Simulation summary

r²SCAN+rVV10 run on one S atom on free-standing monolayer h-BN, four-atom hole around one N (that N and its three neighbours removed) (remark: not checked against measurements; roughly relaxed, and needn't be a minimum or a saddle) finished: energy with respect to the isolated atom, constrained at the neck of the widest channel = -2.77 eV
HSE06+rVV10 on r²SCAN+rVV10 geometries run on single lead adatom on suspended monolayer InSe without defects (remark: the same calculation in r2SCAN+rVV10 missed its lab check) finished: relative energy of the permeation transition state (reference: isolated atom) = 0.22 eV
RPBE on r²SCAN+rVV10 geometries run on single Nb atom on free-standing monolayer 1H-MoTe2 with one Te of the top layer substituted by O (remark: the same calculation in r2SCAN+rVV10 missed its lab check; the top is a crossing of two electronic states) finished: relative energy of the permeation transition state (reference: isolated atom) = -0.78 eV, transition-state energy for passing through the sheet, relative to an adatom on the pristine sheet = 0.92 eV
rev-vdW-DF2 on r²SCAN+rVV10 geometries run on one N atom on free-standing graphene with a divacancy rebuilt as three pentagons and three heptagons (remark: r2SCAN+rVV10 missed the one such barrier measured; bonds of the sheet break open; partly strain, at r2SCAN+rVV10's lattice constant) finished: transition-state energy ETS for penetration (isolated-atom reference) = -3.67 eV, energy relative to ½ N2 at the transition state for passing through = 1.45 eV, energy relative to an adatom on the pristine sheet, at the transition state for passing through = -2.88 eV